DFT results

r²SCAN+rVV10 predicts that bis(ethylcyclopentadienyl)ruthenium adsorbed on β-Si3N4(0001) functionalized with Si-H (6.0 nm⁻²) and NH (6.0 nm⁻²) (1.50 nm² periodic slab model) has a change in surface dipole moment per simulation cell upon adsorption (positive when its positive end faces outward) of 0.08 e Å, an adsorption-energy ZPE correction of 0.01 eV and a harmonic adsorption entropy at 250 °C and 1 bar of -181 J/(mol K).
r²SCAN+rVV10 predicts that H2 adsorbed on methylated amorphous SiO2 (a model of SiOCH), with 2.8 Si-CH3 and 1.4 OH per nm², carrying the product of O-H* + Mo(PhEt)2 → O-Mo(PhEt)(PhEt·H)* (1.45 nm² periodic slab model) (remark: one patch of a glass that a learned potential made; the precursor's own reaction is doubtful; the slab may have a lower form) has a change in surface dipole moment per simulation cell upon adsorption (positive when its positive end faces outward) of -0.02 e Å, an adsorption-energy ZPE correction of 0.06 eV and a harmonic adsorption entropy at 250 °C and 1 bar of -75 J/(mol K).
r²SCAN+rVV10 gives tricarbonyl(trimethylenemethane)ruthenium adsorbed on fully H-covered 4H-SiC(0001) with one adatom on each top Si site (0.98 nm² periodic slab model) (remark: on the hexagonally stacked one of this polytype's two terraces) a change in surface dipole moment per simulation cell upon adsorption (positive when its positive end faces outward) of 0.06 e Å, an adsorption-energy ZPE correction of 0.01 eV and a harmonic adsorption entropy at 250 °C and 1 bar of -168 J/(mol K).
r²SCAN+rVV10 predicts that bis(ethylcyclopentadienyl)ruthenium adsorbed on aminated m-HfO2(001) with 3.8 bridging NH2/nm² and 3.8 bridging OH/nm² (1.06 nm² periodic slab model) (remark: crowded by its periodic images; the slab has a lower form) has a change in surface dipole moment per simulation cell upon adsorption (positive when its positive end faces outward) of 0.03 e Å, an adsorption-energy ZPE correction of 0.02 eV and a harmonic adsorption entropy at 250 °C and 1 bar of -191 J/(mol K).
r²SCAN+rVV10 predicts that bis(ethylbenzene)molybdenum adsorbed on non-crystalline InGaZnO4 with 6.9 surface OH groups per square nanometer (1.16 nm² periodic slab model) (remark: an electron probably moves on adsorption; one patch of a glass that a learned potential made; the slab has a lower form) has a change in surface dipole moment per simulation cell upon adsorption (positive when its positive end faces outward) of 0.60 e Å, an adsorption-energy ZPE correction of 0.05 eV and a harmonic adsorption entropy at 250 °C and 1 bar of -197 J/(mol K).
r²SCAN+rVV10 predicts that H2 adsorbed on amorphous WO3 with 4.1 OH per nm² (a model of tungsten's native oxide), carrying the product of O-H* + RuCpEt(CO)2 → O-Ru(C5H5)(CO)2* + C2H6 (1.46 nm² periodic slab model) (remark: one patch of a glass that a learned potential made; the precursor's own reaction is doubtful) has a change in surface dipole moment per simulation cell upon adsorption (positive when its positive end faces outward) of 0.00 e Å, an adsorption-energy ZPE correction of 0.07 eV and a harmonic adsorption entropy at 250 °C and 1 bar of -85 J/(mol K).
r²SCAN+rVV10 predicts that H2 adsorbed on a full inhibitor layer of acetylacetone (enol) (bound by Hacac → C5H7O2* + H*; 2.6 per nm²) on bare C54-TiSi2(001) (1.57 nm² cell) (remark: the slab has a lower form) has a change in surface dipole moment per simulation cell upon adsorption (positive when its positive end faces outward) of -0.01 e Å, a Φ(with adsorbate) − Φ(without adsorbate) of 0.01 eV, an adsorption-energy ZPE correction of 0.03 eV and a harmonic adsorption entropy at 250 °C and 1 bar of -55 J/(mol K).
r²SCAN+rVV10 gives H2 adsorbed on disordered RuO2 layer on Ru(0001), with 3.8 OH per nm² (a model of ruthenium's native oxide), carrying the product of O-H* + MoF6 → O-MoF5* + HF (1.57 nm² periodic slab model) (remark: one patch of a glass that a learned potential made; the precursor's own reaction is doubtful) a change in surface dipole moment per simulation cell upon adsorption (positive when its positive end faces outward) of 0.07 e Å, a Φ(with adsorbate) − Φ(without adsorbate) of -0.08 eV, an adsorption-energy ZPE correction of 0.08 eV and a harmonic adsorption entropy at 250 °C and 1 bar of -90 J/(mol K).